Computed values

| compound | symmetry | case | functional | remark | result |
|---|---|---|---|---|---|
| CoSi2 | Fm-3m | randomly placed P atoms on Si sites, 2.9 per 100 lattice sites, or 4% of the Si sites, atoms at rest, averaged over directions | r2SCAN + Kubo-Greenwood on PBEsol geometries | not checked against measurements; the extrapolation to zero broadening is over 20% unsure | residual resistivity ρ_0 2.4 μΩ-cm; ratio of residual resistivity ρ_0 to defect content 0.83 μΩ cm per % of sites |
| a-FeSi2 | - | melt-quenched, begun with parallel moments, atoms at rest, two spin channels in parallel | r2SCAN + Kubo-Greenwood on PBEsol geometries | the same calculation in PBEsol missed its lab check on glasses; the cells have too few levels near the Fermi level for a sure extrapolation; spin mixing could raise it; the true value may be far higher, owing to localization; it may even be an insulator; such Si-rich glasses come out far too low; functionals differ widely on it; some moments ended antiparallel, which may not be the lowest order; this functional tends to overestimate metals' moments; a learned potential made the glass | residual resistivity ρ_0 1100 μΩ-cm |
| RhSi | Pnma | randomly placed Si atoms on Rh sites, 6.0 per 100 lattice sites, or 12% of the Rh sites, atoms at rest, averaged over directions | PBEsol + Kubo-Greenwood | not checked against measurements; the host has few or slow carriers, so it may be off severalfold; a cell changed shape, which a film might not allow | residual resistivity ρ_0 227 μΩ-cm; ratio of residual resistivity ρ_0 to defect content 38 μΩ cm per % of sites |
| trivanadium silicide | Pm-3n | chemical (antisite) disorder, chemical long-range order 0.75 on a scale from 0 for random to 1 for ordered, stationary atoms, mean over directions | PBEsol + Kubo-Greenwood | not checked against measurements | residual resistivity ρ_0 107 μΩ-cm |
| amorphous Al3Y | - | melt-quenched, atoms at rest | r2SCAN + Kubo-Greenwood on PBEsol geometries | this method missed its lab check on glasses; a learned potential made the glass | residual resistivity ρ_0 130 μΩ-cm |
| zirconium trialuminide | Pm-3m | randomly distributed substitutional Al on Zr sites, 5.8 defects per 100 lattice sites, i.e. 23% of the Zr sublattice, static lattice, directionally averaged | r2SCAN + Kubo-Greenwood on PBEsol geometries | not checked against measurements | residual resistivity ρ_0 61.2 μΩ-cm; ratio of residual resistivity ρ_0 to defect content 11 μΩ cm per % of sites |
| TiAl | P4/mmm | randomly placed Ti atoms on Al sites, 11.8 per 100 lattice sites, or 24% of the Al sites, atoms at rest, averaged over directions | LDA + Kubo-Greenwood on PBEsol geometries | not checked against measurements | residual resistivity ρ_0 122 μΩ-cm; ratio of residual resistivity ρ_0 to defect content 10 μΩ cm per % of sites |
| NbSi2 | P6222 | randomly placed Nb atoms on Si sites, 3.2 per 100 lattice sites, or 5% of the Si sites, atoms at rest, averaged over directions | LDA + Kubo-Greenwood on PBEsol geometries | not checked against measurements | residual resistivity ρ_0 128 μΩ-cm; ratio of residual resistivity ρ_0 to defect content 40 μΩ cm per % of sites |
| tungsten carbide | P-6m2 | randomly distributed substitutional B on C sites, 11.8 defects per 100 lattice sites, i.e. 24% of the C sublattice, static lattice, directionally averaged | r2SCAN + Kubo-Greenwood on PBEsol geometries | not checked against measurements; the extrapolation to zero broadening is over 20% unsure | residual resistivity ρ_0 30.5 μΩ-cm; ratio of residual resistivity ρ_0 to defect content 2.6 μΩ cm per % of sites |
| HfN | Fm-3m | randomly placed Si atoms on Hf sites, 5.8 per 100 lattice sites, or 12% of the Hf sites, atoms at rest, averaged over directions | r2SCAN + Kubo-Greenwood on PBEsol geometries | not checked against measurements | residual resistivity ρ_0 60.0 μΩ-cm; ratio of residual resistivity ρ_0 to defect content 10 μΩ cm per % of sites |
| nickel monosilicide | Pnma | randomly distributed substitutional Ni on Si sites, 3.1 defects per 100 lattice sites, i.e. 6% of the Si sublattice, static lattice, directionally averaged | r2SCAN + Kubo-Greenwood on PBEsol geometries | not checked against measurements; a cell changed shape, which a film might not allow | residual resistivity ρ_0 33.6 μΩ-cm; ratio of residual resistivity ρ_0 to defect content 11 μΩ cm per % of sites |
| Ru | P63/mmc | randomly placed interstitial N atoms, 3.1 per 100 lattice sites, atoms at rest, averaged over directions | r2SCAN + Kubo-Greenwood on PBEsol geometries | not checked against measurements | residual resistivity ρ_0 14.1 μΩ-cm; ratio of residual resistivity ρ_0 to defect content 4.5 μΩ cm per % of sites |